Computed values

We ran DFT (r2SCAN) on LaCu3Mn4O12 in Im-3 and found that its largest atomic moment is 2.73 μB, its magnetisation is 0.60 T and its size of the spin polarisation at Fermi level is 100 %.

When Eu3LiN2 in R-3m is calculated with DFT (r2SCAN), the largest atomic moment is 6.52 μB, the magnetisation is 1.79 T, the size of the spin polarisation at Fermi level is 86 % and the lead of parallel spins over the best other order is 12 meV per magnetic atom.

We ran DFT (r2SCAN) on BaRhO3 in Cmcm (remark: the magnetic order is undecided) and found that its largest atomic moment is 0.48 μB, its magnetisation is 0.17 T, its size of the spin polarisation at Fermi level is 100 % and its lead of parallel spins over the best other order is 2 meV per magnetic atom.

We ran DFT (r2SCAN) on CrI3O9 in P63 (remark: the magnetic order is undecided) and found that its largest atomic moment is 2.39 μB, its magnetisation is 0.18 T and its lead of parallel spins over the best other order is 0.0 meV per magnetic atom.